DFT results

Crystal  Space group  Case  Method  Remark  Result
indium gallium antimonide InGa5Sb6  P3m1  neutral Ga vacancy defect (site 5 of 5), supercell size: 36 atoms, reference: pure elements  PBEsol  doubtful  defect formation energy 1.84 eV
tantalum nickel silicide TaNi9Si2  P4/mmm  neutral Ta vacancy defect, cell size N_atoms = 48  OFR2  -  DOS within ~0.4 eV of E_F 0.687 states/eV per atom
Pd2Si  P31m  Cu substituting for Pd (4-fold site), 1 in 18  PBEsol  -  DOS within ~0.4 eV of E_F 0.183 states/eV per atom
(100) ordered Ga0.5Al0.5Sb surface  Pca21  15.0 Å thick film  HSEsol  doubtful: it includes the strain energy of another functional's geometry  surface energy σ 0.48 J m-2
Ni2ZnAl2 intermetallic  P-3m1  -  MS-PBEl  doubtful: it includes the strain energy of another functional's geometry  heat of formation -0.44 eV/atom
HfTi2SiC4  P3m1  -  PBEsol  -  lowest optical-branch frequency at the BZ center (negative for an imaginary mode) 73.58 cm^-1
tribarium silicate  I4/mcm  Li substitutional on Si, 1-in-4 replacement  WC  -  net spin magnetic moment per cell 3 Bohr magnetons; largest atomic spin magnetic moment 0.458 Bohr magnetons
Cu3AsS4  P-43m  vanadium substitutional on Cu, 1-in-12 replacement  HSE06  doubtful: it includes the strain energy of another functional's geometry  substitution energy E_sub -1.06 eV